When trigonal RbAlSe2O8 (P-3m1) (at 8 GPa) is calculated with LDA (remark: doubtful), the directionally averaged hole effective mass (harmonic mean) is 2.619 m_0.
We ran r2SCAN on triclinic C4H5N3O2 (P1) (+2% uniaxial strain along [010]) and found that its directionally averaged hole effective mass (harmonic mean) is 1.766 m_0.
We ran PBEsol on monoclinic HfZrSi2O8 (Cm) and found that its directionally averaged hole effective mass (harmonic mean) is 3.228 m_0.
We ran HSE06 on orthorhombic HfO2 (Pbcn) (+0.75% uniaxial strain along [001]) (remark: doubtful: two programs disagree under PBEsol) and found that its directionally averaged hole effective mass (harmonic mean) is 3.098 m_0.
We ran r2SCAN on monoclinic Ga4TiO8 (C2/m) and found that its directionally averaged hole effective mass (harmonic mean) is 3.166 m_0.
When trigonal La2CAt2 (P-3m1) is calculated with OFR2, the directionally averaged hole effective mass (harmonic mean) is 1.691 m_0.
When tetragonal Ca2CrO3Br (P4/nmm) is calculated with HSE12 (remark: not the ground state), the directionally averaged hole effective mass (harmonic mean) is 1.313 m_0 and the largest local magnetic moment (spin contribution) is 2.514 μB.
We ran PBEsol on HfSn3S7Se (R3m) and found that its directionally averaged hole effective mass (harmonic mean) is 0.836 m_0.
We ran r2SCAN on MgHF (Pmn21) and found that its directionally averaged hole effective mass (harmonic mean) is 1.335 m_0 and its optical transition energy (median) is 9.702 eV.
When monoclinic MgSiO3 (P2_1/c) (+2% biaxial strain in the (100) plane) is calculated with r2SCAN+D3(BJ), the directionally averaged hole effective mass (harmonic mean) is 6.400 m_0, the E_strain is 4.913 meV per atom and the ⟨σ_∥⟩ (tension positive) is 3.539 GPa.
When trigonal PbZn7O8 (P3m1) (+4.5% biaxial strain in the (0001) plane, other dimensions held) is calculated with PBEsol, the directionally averaged hole effective mass (harmonic mean) is 1.956 m_0, the E_strain is 39.22 meV per atom and the ⟨σ_∥⟩ (tension positive) is 10.17 GPa.
We ran r2SCAN on tetragonal RbMgCuTe2 (I-4m2) (+1% uniaxial strain along [110]) (remark: doubtful) and found that its directionally averaged hole effective mass (harmonic mean) is 0.614 m_0.